First-principles data

We ran DFT-r2SCAN on monoclinic LiS8 in C2, #5 and found that its heat of formation is -0.14 eV per atom.
When rhombohedral ordered HgS0.6Te0.4 in R3m, #160 is calculated with PET-OMAD-S (machine-learned potential), the heat of formation is -0.13 eV per atom.
We ran DFT-HSE06 on Co3Si in Pm-3m (-0.75% biaxial strain in the (111) plane) and found that its magnetization M is 1.28 μB per atom.
We ran DFT-HSE06 on Ag2Sc2S3Se in C2 and found that its computed lowest direct bandgap is 3.089 eV.